Computed values

SnMgCs2Te4 (space group I-42m) was studied in B1WC, where its calculated bandgap equals 1.95 eV. Ag4SrGe3 (space group P4/mmm) was studied in M06-SX, where its calculated bandgap equals 0.00 eV. Within HISS, C10H6O6 (space group C2/c) (at 1.5 GPa) is found to have a calculated bandgap of 3.39 eV. Within MS-PBEl, Au2NiPd3 (space group P4/mmm) (spins ferromagnetic) is found to have a calculated bandgap of 0.00 eV. Within optPBE-vdW, Al2Zn2FeMn3 (space group Fmmm) is found to have a calculated bandgap of 0.00 eV. Within HSE06, Mg4Hg2STe5 (space group P3m1) (at 3 GPa) is found to have a calculated bandgap of 0.00 eV. TiHfCa2O6 (space group P4/mcc) was studied in DD-RSH-CAM, where its calculated bandgap equals 5.62 eV. GaBaGeF (space group P4/nmm) was studied in r2SCAN, where its calculated bandgap equals 0.00 eV. Within HSE06+D3(BJ), Sn2S3Se (space group Fmm2) (at 12 GPa) is found to have a calculated bandgap of 0.00 eV. Within r2SCAN, Zn2Ni9Fe (space group P4/mmm) (-3% biaxial strain in the (001) plane) is found to have a calculated bandgap of 0.00 eV. Within PBEsol, Al2Ga3InN6 (space group R3) (-1% biaxial strain in the (11-20) plane) is found to have a calculated bandgap of 2.04 eV. La4O3 (space group I4/mmm) (+1% biaxial strain in the (001) plane) was studied in HSEsol, where its calculated bandgap equals 0.00 eV. Within r2SCAN, ZnSnCl6 (space group R-3) (+3% biaxial strain in the (0001) plane, other dimensions held) is found to have a calculated bandgap of 2.26 eV. LiRhSe2 (space group P-3m1) (at 4 GPa) was studied in PBEsol, where its calculated bandgap equals 0.23 eV. Within HSE06, Ag2AuTe2 (space group C2/m) (+2.4% biaxial strain in the (010) plane) is found to have a calculated bandgap of 0.00 eV. K2TeI2Br2 (space group Pmmn) was studied in r2SCAN, where its calculated bandgap equals 1.74 eV. Al6InSb7 (space group R3) (on the lattice of InGa6Sb7) was studied in PBEsol, where its calculated bandgap equals 1.13 eV. Within mBEEF, YPt2B2C (space group I4/mmm) (+2% uniaxial strain along [001]) is found to have a calculated bandgap of 0.00 eV. As measured, unstrained YPt2B2C (LuNi2B2C type, I4/mmm) has a band gap of 0 eV (a metal, no gap). Within r2SCAN, Cr3BP (space group Cmcm) (on the lattice of Cr3CP) is found to have a calculated bandgap of 0.00 eV. Within HSE06, AlCoSr2 (space group R3m) (on the lattice of Sr2PdAl) is found to have a calculated bandgap of 0.00 eV. Within LDA (VWN), PbSnSSe (space group Pmmn) is found to have a calculated bandgap of 0.00 eV. CuAg (space group P4/mmm) (-2.25% uniaxial strain along [110]) was studied in r²SCAN+D3(BJ), where its calculated bandgap equals 0.00 eV. Within HSE06, Np (space group P4/nmm) (+3.6% biaxial strain in the (001) plane) is found to have a calculated bandgap of 0.00 eV. Experimentally, unstrained Np (β, P4/nmm) has a band gap of 0 eV (metallic, no gap). Within WC, BaZn2Bi2 (space group I4/mmm) (+1% uniaxial strain along [110]) is found to have a calculated bandgap of 0.00 eV.